First-principles data

With DFT-r2SCAN, we obtain for S solute at the CSL-matched Ir(111)‖Ti(0001) interface (one solute per 1.02 nm² of interface, lattice-matched at 16:13 surface cells with a 13.9° twist, mismatch strain of 2.7% and 2.7% taken up by Ti) (remark: not checked against measurements; an idealized interface, with no sites tried inside the Ti; the interface's composition is only metastable; a lower structure may exist; a lower, rearranged form isn't counted; the conductor would break within itself first) a free-surface segregation energy from a substitutional site in bulk Ir (negative if bound) (solute on the Ti fracture surface) of -6.24 eV.
Calculations on the conversion of MoI4(g) + 3 SiH3N(CH3)2(g) into MoSi2(s) + SiI4(g) + 3 CH3NCH2(g) + 6 H2(g) with rev-vdW-DF2 (remark: this method missed its lab check, putting depositions too far uphill) yield an electronic reaction energy of 0.92 eV, a reaction free energy with each gas at 1 bar (200 °C) of -2.99 eV, a reaction free energy with each gas at 1 bar (300 °C) of -3.66 eV and a reaction free energy with each gas at 1 bar (400 °C) of -4.34 eV.
Calculations on N2O adsorbed on Si(100)-(2×1), with one Cl on each dimer atom (coverage 0.85 per nm², intact) with rev-vdW-DF2//r²SCAN+rVV10 (remark: not checked against measurements; at best metastable, as a reacted form is lower in r2SCAN+rVV10) yield an adsorption energy (negative if bound) of -0.12 eV.
Calculations on HBr(ads) on clean Ta(110) (adsorbed without dissociation, 0.81/nm²) with vdW-DF2 (remark: the same calculation in r2SCAN+rVV10 missed its lab check; at best metastable, as a reacted form is lower in r2SCAN+rVV10) yield an adsorption energy (negative if bound) of -0.18 eV.
Calculations on a Ga atom (bonded to 4 O; 2.68 Å from the defect) at an O vacancy holding one H (charge +1; as H on metal; the missing O was bonded to 1 In and 2 Ga; nearest metals Zn at 2.0 Å, In at 2.3 Å, Ga at 2.7 Å, Ga at 3.1 Å and Ga at 3.4 Å) in amorphous 1:4:1 indium-gallium-zinc oxide with LAK on r²SCAN geometries (remark: such values missed their lab check; a learned potential made the glass; includes a lasting rearrangement of the glass) yield a quadrupole coupling C_Q of ⁷¹Ga of 19.0 MHz.
With HSE06-D3(BJ)//r²SCAN+rVV10, we obtain for the reaction O-SiMe3* + H → O-SiMe2* + CH4 (ligand's removal by a hydrogen atom; following O-H* + SiMe3(NMe2) → O-SiMe3* + HNMe2; the grafted Si is bonded to one O of the surface) on OH-terminated α-cristobalite SiO2(101), 4.9 single SiOH/nm² (surface cell area 1.63 nm²) (remark: not checked against measurements; a lower path may exist) an activation barrier (from the adsorbed state) of 1.00 eV, a transition-state energy (relative to the separated reactants) of 0.99 eV and a reverse barrier (from the adsorbed products) of 1.75 eV.
Calculations on a Zn atom (bonded to 4 O at 1.94 to 2.09 Å) (the lower in coupling of 2 such) in non-crystalline In-Zn oxide of metal composition In:Zn = 1:1 (non-defective cell, melt-quench realization 1) with r²SCAN with semicore states (remark: such values missed their lab check; a learned potential made the glass) yield a quadrupole coupling C_Q of ⁶⁷Zn of 16.1 MHz.
With optB88-vdW//rev-vdW-DF2, we obtain for the reaction Al(N(CH3)3)* → Al* + N(CH3)3* on Al/Ni-terminated NiAl(110) (remark: the same calculation in rev-vdW-DF2 missed its lab check) an activation barrier from the adsorbed reactant of 0.91 eV.